{"formula": "monoclinic RbKScSbTe4", "sg": "#10", "xc": "LDA", "remark": "doubtful: it includes the strain energy of another functional's geometry", "E_mix (ref. K2ScSbTe4 and Rb2ScSbTe4, both P2/m) [meV atom⁻¹]": 5.321}